First-principles data

DFT (PBEsol) run on wurtzite BeO (space group P6_3mc), Zn at the Be position, net charge -2 e finished: smallest eigenvalue of the on-site force-constant matrix of Zn = 10.1 eV/Å², on-site IFC of Zn (intermediate axis) = 10.5 eV/Å², largest eigenvalue of the on-site force-constant matrix of Zn = 17.6 eV/Å²
r2SCAN meta-GGA run on monoclinic ZrO2, Zn at the Zr position, net charge -2 e finished: smallest eigenvalue of the on-site force-constant matrix of Zn = 4.6 eV/Å², on-site IFC of Zn (intermediate axis) = 6.9 eV/Å², largest eigenvalue of the on-site force-constant matrix of Zn = 8.9 eV/Å²
HSE06 hybrid DFT run on zinc-blende CdTe, Zn at the Cd position, zero net charge (remark: its small supercell probably lowers the symmetry; a lower structure may have been missed; this charge state may not be the stable one) finished: smallest eigenvalue of the on-site force-constant matrix of Zn = 4.3 eV/Å², on-site IFC of Zn (intermediate axis) = 4.4 eV/Å², largest eigenvalue of the on-site force-constant matrix of Zn = 4.4 eV/Å²
HSE06 hybrid DFT run on AlSb (space group F-43m), Zn on Al's site, charge -1 finished: isotropic on-site force constant of Zn = 5.8 eV/Å²
DFT (PBEsol) run on C (space group Fd-3m), Zn on C's site, charge -2 (remark: from a small supercell, whose images affect the defect strongly) finished: isotropic on-site force constant of Zn = 36.8 eV/Å²
DFT (PBEsol) run on rutile SnO2, Zn at the Sn position, net charge -2 e finished: smallest eigenvalue of the on-site force-constant matrix of Zn = 5.3 eV/Å², on-site IFC of Zn (intermediate axis) = 7.4 eV/Å², largest eigenvalue of the on-site force-constant matrix of Zn = 11.4 eV/Å²
DFT (PBEsol) run on zinc-blende GaAs (space group F-43m), Zn at the Ga position, net charge -1 e finished: isotropic on-site force constant of Zn = 7.1 eV/Å²
r2SCAN meta-GGA run on monoclinic Ga2O3, Zn at the Ga position, fourfold-coordinated (tetrahedral) Ga site, net charge -1 finished: smallest eigenvalue of the on-site force-constant matrix of Zn = 10.9 eV/Å², on-site IFC of Zn (intermediate axis) = 14.5 eV/Å², largest eigenvalue of the on-site force-constant matrix of Zn = 15.8 eV/Å²
HSE06 hybrid DFT run on zinc-blende Ge0.5Si0.5, Zn at the Si position, ordered host, defect in charge state -2 finished: isotropic on-site force constant of Zn = 9.0 eV/Å²
r2SCAN meta-GGA run on wurtzite GaN (space group P63mc), Zn on Ga's site, charge -1 finished: smallest eigenvalue of the on-site force-constant matrix of Zn = 11.1 eV/Å², on-site IFC of Zn (intermediate axis) = 11.4 eV/Å², largest eigenvalue of the on-site force-constant matrix of Zn = 11.4 eV/Å²
DFT (PBEsol) run on diamond cubic Si (space group Fd-3m), Zn in an interstitial position, zero net charge (remark: from a small supercell, whose images affect the defect strongly) finished: isotropic on-site force constant of Zn = 5.8 eV/Å²
HSE06 hybrid DFT run on B4 ZnO finished: smallest eigenvalue of the on-site force-constant matrix of Zn = 10.6 eV/Å², on-site IFC of Zn (intermediate axis) = 11.4 eV/Å², largest eigenvalue of the on-site force-constant matrix of Zn = 11.4 eV/Å²